Computed values

Cu$_{2}$RbCsSbP (P$\bar{3}$m1) by PET-OMat-S (machine-learned potential) => average volume per atom 29.7 Å³/atom
NiCo$_{2}$Fe$_{3}$Mn$_{6}$ (Cm), ε$_{biax}$ = +1.5% in the (001) plane by PBEsol => average volume per atom 10.3 Å³/atom